Formula	Case	Functional	Remark	ΔEB(O 1s, initial state) with respect to the pristine-film O average [eV]	O 1s binding energy shift without final-state effects, relative to the same atom in the absence of the defect [eV]
amorphous InGaZnO4 generated with a cooling rate of 270 K/ps	O atom (bonded to 2 In, 1 Ga and 1 Zn; 2.55 Å from the defect) at an O vacancy holding one H (charge +1; as H on metal; the missing O was bonded to 2 In and 2 Ga; nearest metals Ga at 1.8 Å, In at 2.1 Å, Ga at 2.3 Å, In at 2.5 Å and In at 3.6 Å)	DFT-r2SCAN	not checked against measurements; a learned potential made the glass; without the cell's charged background, about 0.2 eV higher per unit of positive charge; with the core hole its sign may differ	0.47	0.40